Calculated properties

Task: estimate the PET-OMat-S (machine-learned potential) result for CsVS2O8 (C2/m).
Answer: volume 16.4 Å³/atom

Q: What does r2SCAN give for BaSrLaTaO6 (Cm) (-3% [001] uniaxial strain) (remark: doubtful)?
A: The hole mass (harmonic mean over directions) is 3.676 m_e.

Task: estimate the EAM (force field) result for Fe2Co5Ni (I4/mmm) (-3% [001] uniaxial strain).
Answer: volume 11.2 Å³/atom

Task: estimate the PET-OMat-S (machine-learned potential) result for Sc2FeGaC (P4/mmm).
Answer: bulk modulus 123 GPa

Task: estimate the PBEsol result for GaAl2PAs2 (Imm2) (-2% isotropic strain within the (100) plane).
Answer: energy relative to the unstrained cell 9.031 meV/atom and mean in-plane stress, positive in tension -3.273 GPa

Task: estimate the PBEsol result for CrMnF6 (R-3) (with the lattice vectors of CrNiF6).
Answer: net moment 0.12 μB/atom

Task: estimate the BEEF-vdW result for TiPtRu2 (P2_1/m).
Answer: density of states within about 0.2 eV of the Fermi level 0.992 states/eV per atom

Q: What does PBEsol0 give for Cu2CdGeTe4 (Fmm2)?
A: The calculated band gap is 1.20 eV.

Task: estimate the r2SCAN result for MnCo3Pd (Imm2) (-3.6% biaxial strain in the (010) plane).
Answer: net moment 1.78 μB/atom

Q: What does PET-OMAD-S (machine-learned potential) give for Cu3AgTiTe4 (I222) (-1.6% isotropic strain within the (001) plane)?
A: The volume is 23.9 Å³/atom.

Q: What does PET-OMat-S (machine-learned potential) give for Au7AgCuSn3 (Imm2)?
A: The volume is 19.1 Å³/atom.

Task: estimate the r2SCAN result for TiMo4In (F-43m) (with the lattice vectors of TiFe4In).
Answer: Poisson's ratio (Hill average) 0.363, longitudinal speed of sound in a polycrystal 7.400 km/s, transverse speed of sound in a polycrystal 3.427 km/s and elastic Debye temperature 479.4 K

Q: What does PET-OMat-S (machine-learned potential) give for FeAl5Cd (Ama2)?
A: The energy of formation is -0.09 eV/atom.

Q: What does rVV10 give for C6H8Cl2N2Ni (P2/c) (pressurized to 6 GPa)?
A: The volume is 9.0 Å³/atom.

Task: estimate the r2SCAN result for SrMnTeO6 (P312).
Answer: hole mass (harmonic mean over directions) 2.807 m_e, shear modulus (Hill average) 53.67 GPa, Young's modulus (Hill average) 138.5 GPa, elastic constant C11 244.7 GPa, elastic constant C12 105.8 GPa and elastic constant C13 59.17 GPa

Q: What does r2SCAN give for Mg2GeS4 (P-3m1)?
A: The hole mass (harmonic mean over directions) is 2.099 m_e, the shear modulus (Hill average) is 29.17 GPa, the Young's modulus (Hill average) is 74.80 GPa, the elastic constant C11 is 85.08 GPa and the elastic constant C12 is 40.73 GPa.